| Compound | Symmetry | Case | Functional | Remark | Result |
|---|---|---|---|---|---|
| monoclinic LuY2LaO6 | Cm | - | MACE-MPA-0 (machine-learned potential) | - | bulk modulus 101 GPa |
| orthorhombic Zr3NbO8 | Pmm2 | neutral vacant zirconium site (VZr) (site 1 of 2), supercell size: 24 atoms | PBE | - | mean radial shift ⟨Δr⟩ of the defect's first neighbours (negative if inward) 0.274 angstrom; largest displacement of a host atom 1.104 angstrom |
| tetragonal cadmium | I4/mmm | (110) surface plane, t_film = 13.6 Å | LDA | - | near-Fermi-level density of states (DOS, window half-width ≈ 0.2 eV) 0.303 states/eV per atom |
| monoclinic Ga6TeSe3S2 | Cm | two-dimensional (2D) nanosheet, 3 layers thick | HSE06@PBE | - | calculated energy band gap 1.82 eV |
| α-silicon nitride | - | substitutional cerium impurity at the silicon site (CeSi) (site 2 of 2), substituted fraction x = 1/12 | PET-OMat-S (machine-learned potential) | - | energy of substitution 2.30 eV |
| tetragonal HfTi2CN2 | I4/mmm | (110) surface plane, t_film = 4.4 Å | PBE | - | surface energy per unit area 1.40 J/m^2 |
| monoclinic Sb2SeTe2 | Cm | (010) surface plane, t_film = 8.4 Å | PET-MAD-S 1.6+D3(BJ) (machine-learned potential) | - | surface energy per unit area 0.36 J/m^2 |
| monoclinic MoW3S4Te4 | Pm | substitutional bromine impurity at the sulfur site (BrS) (site 2 of 4), substituted fraction x = 1/8 | r2SCAN | doubtful: it includes the strain energy of another functional's geometry | energy of substitution 0.84 eV |